| compound | system | functional | result |
|---|---|---|---|
| protolysis reaction PtCl₂(CO)₂(g) + CH₃CH(CH₃)OH(g) → Pt(CH₃CH(CH₃)O)Cl(CO)₂(g) + HCl(g) | - | ωB97X-D3(BJ) | S(TS) − ΣS(isolated starting reactants) at 298 K and 1 bar for step 1 of 2 on the singlet path -176.1 J/(mol K); zero-point energy contribution to the transition-state enthalpy relative to the separated reactants (singlet pathway, step 1 of 2) 2.7 kJ/mol |
| gas-phase ligand exchange Cu(iPr-amd) + BH3 → CuH + BH2N(C(CH3)(NCH(CH3)2))(CH(CH3)2) | iPr-amd: N,N'-diisopropylacetamidinate | ωB97X-D3(BJ) | S(TS) − ΣS(isolated starting reactants) at 298 K and 1 bar for step 2 of 2 on the singlet path -173.3 J/(mol K); zero-point energy contribution to the transition-state enthalpy relative to the separated reactants (singlet pathway, step 2 of 2) 13.1 kJ/mol |
| the gas-phase reaction MoO2Br2 + Si(OSiH3)3 → MoO2Br + SiBr(OSiH3)3 | second reactant: a molecular model of an E′ centre, which is a threefold Si with an unpaired electron; surface modeled: silica | ωB97X-D3(BJ) | transition-state entropy at 298 K and 1 bar (relative to the separated reactants, doublet path) -206.7 J/(mol K); zero-point contribution to the transition-state enthalpy (relative to the separated reactants, doublet path) 3.2 kJ/mol |
| the gas-phase reaction Al(CH3CH(CH3)O)(CH3)2 + Si(NH2)4 → Al(CH3)2(NH2) + Si(NH2)3(OCH(CH3)2) | second reactant: a molecular model of an amino group; surface modeled: silicon nitride | ωB97X-D3(BJ) | S(TS) − ΣS(isolated starting reactants) at 298 K and 1 bar for step 2 of 2 on the singlet path -209.9 J/(mol K); zero-point energy contribution to the transition-state enthalpy relative to the separated reactants (singlet pathway, step 2 of 2) 6.4 kJ/mol |
| gas-phase ligand exchange between MoOCl₄ and AlI₃ to form MoOCl₃I and AlClI₂ | - | ωB97X-D3(BJ) | transition-state entropy at 298 K and 1 bar (relative to the separated reactants, singlet path) -179.8 J/(mol K); zero-point contribution to the transition-state enthalpy (relative to the separated reactants, singlet path) 2.3 kJ/mol |
| gas-phase ligand exchange Pt(acac)2 + SiH2Cl2 → Pt(acac)Cl + SiH2ClOC(CH3)(CHC(CH3)(O)) | acac: acetylacetonate | ωB97X-D3(BJ) | S(TS) − ΣS(isolated starting reactants) at 298 K and 1 bar for step 2 of 2 on the singlet path -173.5 J/(mol K); zero-point energy contribution to the transition-state enthalpy relative to the separated reactants (singlet pathway, step 2 of 2) 2.4 kJ/mol |
| gas-phase oxidative addition NbCp(CO)3 + H2 → NbH2Cp(CO)3 | - | ωB97X-D3(BJ) | S(TS) − ΣS(isolated starting reactants) at 298 K and 1 bar for step 2 of 2 on the singlet path -122.6 J/(mol K); zero-point energy contribution to the transition-state enthalpy relative to the separated reactants (singlet pathway, step 2 of 2) 8.0 kJ/mol |
| gas-phase ligand exchange between NbF₅ and AlH₃ to form NbHF₄ and AlH₂F | - | ωB97X-D3(BJ) | S(TS) − ΣS(isolated starting reactants) at 298 K and 1 bar for step 2 of 2 on the singlet path -146.0 J/(mol K); zero-point energy contribution to the transition-state enthalpy relative to the separated reactants (singlet pathway, step 2 of 2) 12.6 kJ/mol |
| gas-phase addition pathway from MoO₂Br₂ + HCHO to Mo(HCOO)(OH)Br₂ | - | ωB97X-D3(BJ) | S(TS) − ΣS(isolated starting reactants) at 298 K and 1 bar for step 2 of 2 on the singlet path -187.7 J/(mol K); zero-point energy contribution to the transition-state enthalpy relative to the separated reactants (singlet pathway, step 2 of 2) 3.4 kJ/mol |
| gas-phase silylation Rh(C2H4)2(acac) + SiH4 → Rh(C2H4)2(SiH3) + Hacac | Hacac: acetylacetone (enol), acac: acetylacetonate | ωB97X-D3(BJ) | S(TS) − ΣS(isolated starting reactants) at 298 K and 1 bar for step 1 of 2 on the singlet path -149.0 J/(mol K); zero-point energy contribution to the transition-state enthalpy relative to the separated reactants (singlet pathway, step 1 of 2) 8.8 kJ/mol |
| gas-phase addition pathway from MoO₂F₂ + HCHO to Mo(HCOO)(OH)F₂ | - | ωB97X-D3(BJ) | S(TS) − ΣS(isolated starting reactants) at 298 K and 1 bar for step 2 of 2 on the singlet path -188.0 J/(mol K); zero-point energy contribution to the transition-state enthalpy relative to the separated reactants (singlet pathway, step 2 of 2) 4.1 kJ/mol |
| gas-phase silylation Pt(CH3)2(cod) + Si2H6 → Pt(SiH3)(CH3)(cod) + SiH3CH3 | cod: 1,5-cyclooctadiene | ωB97X-D3(BJ) | S(TS) − ΣS(isolated starting reactants) at 298 K and 1 bar for step 2 of 2 on the singlet path -185.1 J/(mol K); zero-point energy contribution to the transition-state enthalpy relative to the separated reactants (singlet pathway, step 2 of 2) 11.3 kJ/mol |